According to MS-B86bl, a Si-on-Se substitution (site 4 of 4) in 4H-niobium diselenide (space group P-6m2, No. 187) (12.5% Si-doped) has an average DOS within approximately ±0.4 eV of the Fermi level of 0.611 states/eV per atom. At the DFT (PBEsol) level, Sr6S5Se (space group C2/m, No. 12) shows a lowest q = 0 optical phonon frequency ν_opt (minus sign if imaginary) of 97.01 1/cm. According to SevenNet-l3i5 (machine-learned potential), Mg2Pd5Ag5 (space group C2/m, No. 12) has an elastic Debye temperature θ_D of 236.2 K. At the r2SCAN meta-GGA level, the InGaAlAs3(11-20) surface (space group P3m1, No. 156) (6.2 Å slab) shows a conduction band minimum below the vacuum level of 4.67 eV.